With optB88-vdW//r2SCAN+rVV10, we obtain for the reaction [C4H9O3P]H* + Hf(MeCp)2Me(OMe) → [C4H9O3P]Hf(MeCp)2(OMe)* + CH4 (Hf(MeCp)2Me(OMe) = methoxo(methyl)bis(methylcyclopentadienyl)hafnium) at a full inhibitor layer of butylphosphonic acid (bound by BuPO3H2 + OH* → PC4H10O3* + H2O; 3.4 per nm²) on non-crystalline SiO2 with 4.1 surface OH groups per square nanometer (lateral cell area: 1.45 nm²) (remark: not checked against measurements; a spectator ligand has slipped on or left its metal; one patch of a glass that a learned potential made; the separated products may be too high; the slab has a lower form) a reaction energy (from the separated reactants to the separated products) of -1.58 eV.

With rev-vdW-DF2, we obtain for the reaction OH* → H* + O* on Al/Co-terminated CoAl(110) (remark: not checked against measurements) a reaction energy (each species adsorbed separately) of -0.64 eV.

With RPBE//rev-vdW-DF2, we obtain for the reaction Ir(cod)(Cp)* → Ir(cyclo[CCHCHCHCH])(cod)* + H* on Ir(211) (cod: 1,5-cyclooctadiene) (remark: this method puts whole depositions too far uphill) a reaction energy (each species adsorbed separately) of -2.61 eV.

With r2SCAN+rVV10, we obtain for the reaction MoO2Cl2 → MoO2Cl2* (between the inhibitors) at a full inhibitor layer of trimethoxy(propyl)silane (bound by Si(nPr)(OMe)3 → SiC5H13O2* + CH2O* + ½ H2; 2.0 per nm²) on bare Mo(110) (1.54 nm² cell) (remark: not checked against measurements) a reaction energy (from the separated reactants to the adsorbed products) of -4.07 eV.